Calculated properties

| crystal | method | result |
|---|---|---|
| monoclinic lanthanum oxyorthosilicate | DFT-r2SCAN | shear modulus 45 GPa; tensile modulus 117 GPa |
| P213 RuSi(110) on F-43m GaAs(110) | r²SCAN+rVV10 | work per unit area to separate the interface into two free surfaces 1.85 J/m2; shortest nearest-neighbour distance across the interface 2.34 angstrom; interface dipole 0.661 eV |
| Pm-3m LuMg(100)/I4/mmm Ba2SnO4(001) | r²SCAN+rVV10 | shortest nearest-neighbour distance across the interface 2.04 angstrom; interface dipole 2.67 eV |
| Pnna GeAsSe(001)/Fd-3m Ca2Ta2O7(100) | r²SCAN+rVV10 | work per unit area to separate the interface into two free surfaces 0.312 J/m2; shortest nearest-neighbour distance across the interface 2.55 angstrom |
| β-Al0.75Ga1.25O3/β-Al0.75In0.5Ga0.75O3 on β-Ga2O3(010) | a dielectric-dependent hybrid with spin–orbit coupling | Ec(β-Al0.75In0.5Ga0.75O3) - Ec(β-Al0.75Ga1.25O3) -0.791 eV; calculated Eg(β-Al0.75Ga1.25O3) 5.78 eV; calculated Eg(β-Al0.75In0.5Ga0.75O3) 4.96 eV |
| P-3m1 HfSe2(0001)/F-43m InP(110) | r²SCAN+rVV10 | work per unit area to separate the interface into two free surfaces 0.228 J/m2; shortest nearest-neighbour distance across the interface 3.19 angstrom; interface dipole 0.0357 eV |
| P63/mmc Er(0001)/Im-3m W(100), lattice match 4 | r²SCAN+rVV10 | work per unit area to separate the interface into two free surfaces 4.28 J/m2; shortest nearest-neighbour distance across the interface 2.89 angstrom; work function difference (Er minus W) -1.08 eV |
| Immm LiC(011)/I-42d CuInSe2(101), lattice match 2 | r²SCAN+rVV10 | work per unit area to separate the interface into two free surfaces 0.559 J/m2; shortest nearest-neighbour distance across the interface 1.88 angstrom; interface dipole -1.27 eV |